With r2SCAN, we obtain for Sc2AuZn in P4/mmm a net magnetization of 0.00 Bohr magnetons per atom.

With r2SCAN, we obtain for Mn3Ru13 in Amm2 a net magnetization of 0.10 Bohr magnetons per atom.

Calculations on F32H16N16O48VXe15 in Cm, #8 with r2SCAN (remark: the magnetic order is undecided) yield a net magnetization of 0.02 Bohr magnetons per atom.

With r2SCAN, we obtain for Co9ThZr2 in R-3m, #166 a net magnetization of 0.86 Bohr magnetons per atom.

With r2SCAN+rVV10, we obtain for NaPrTe2 in R-3m, #166 (remark: 4f moments left out) a net magnetization of 0.00 Bohr magnetons per atom.

Calculations on Ta2GaN in P63/mmc with PBEsol yield a net magnetization of 0.00 Bohr magnetons per atom.

Calculations on Co2MgNi2Y in Imm2, #44 with PBEsol yield a net magnetization of 0.42 Bohr magnetons per atom.

Calculations on AlSe in R3m, #160 with HSE06+D3 yield a net magnetization of 0.00 Bohr magnetons per atom.

Calculations on BeCu3Se4 in I-42m, #121 with r2SCAN yield a net magnetization of 0.00 Bohr magnetons per atom.

Calculations on InO(OH) in Pmn21 with HSE06+D3 yield a net magnetization of 0.00 Bohr magnetons per atom.

Calculations on Ba4Nb2O9 in P-6, #174 with r2SCAN yield a net magnetization of 0.00 Bohr magnetons per atom.

Calculations on AgGaSe3Zn in Cm, #8 with r2SCAN+rVV10 yield a net magnetization of 0.00 Bohr magnetons per atom.

With r2SCAN0, we obtain for O9Sc4Sr3 in R3, #146 a net magnetization of 0.00 Bohr magnetons per atom.

Calculations on AuDy2Zn16 in R3m, #160 with r2SCAN (remark: 4f moments left out) yield a net magnetization of 0.00 Bohr magnetons per atom.

With r2SCAN, we obtain for Li2Pd5Si in Pbam, #55 a net magnetization of 0.00 Bohr magnetons per atom.

Calculations on apatite-type Ba5IO15Re3 with r2SCAN+rVV10 yield a net magnetization of 0.00 Bohr magnetons per atom.

With r2SCAN+rVV10, we obtain for Se2Sn in I-42d, #122 a net magnetization of 0.00 Bohr magnetons per atom.

With HSE06, we obtain for O2STm2 in P-3m1, #164 (remark: 4f moments left out) a net magnetization of 0.00 Bohr magnetons per atom.

Calculations on H3ILiN in Cmc2_1, #36 with r2SCAN+rVV10 yield a net magnetization of 0.00 Bohr magnetons per atom.

With r2SCAN, we obtain for BeCdGe2P4 in I-42m, #121 a net magnetization of 0.00 Bohr magnetons per atom.

Calculations on Al8Ca8O19 in Cm, #8 with HSE06 yield a net magnetization of 0.00 Bohr magnetons per atom.

With r2SCAN, we obtain for O2SeTm2 in P-3m1, #164 (remark: 4f moments left out) a net magnetization of 0.00 Bohr magnetons per atom.

With r2SCANh, we obtain for Sc16Mo7TeO48 in Fmmm a net magnetization of 0.00 Bohr magnetons per atom.

Calculations on SSb3Zr5 in P6_3/mcm, #193 with r2SCAN+rVV10 yield a net magnetization of 0.00 Bohr magnetons per atom.

With PBEsol, we obtain for PbSe2 in I4/mcm, #140 a net magnetization of 0.00 Bohr magnetons per atom.

Calculations on S4SbY6 in Cmcm, #63 with r2SCAN yield a net magnetization of 0.00 Bohr magnetons per atom.

Calculations on ordered Hf0.25Zr0.75N in R-3m, #166 with PBEsol yield a net magnetization of 0.00 Bohr magnetons per atom.

With r2SCAN, we obtain for CsBF4 in Pnma a net magnetization of 0.00 Bohr magnetons per atom.

With r2SCAN, we obtain for BiKP2S6 in P2_1, #4 a net magnetization of 0.00 Bohr magnetons per atom.

With r2SCAN, we obtain for Mo2Ta2W3 in R-3m, #166 a net magnetization of 0.00 Bohr magnetons per atom.

Calculations on BaO5Ti2 in Cmce, #64 with r2SCAN yield a net magnetization of 0.00 Bohr magnetons per atom.

Calculations on InSe3 in P1 with r2SCAN+rVV10 yield a net magnetization of 0.00 Bohr magnetons per atom.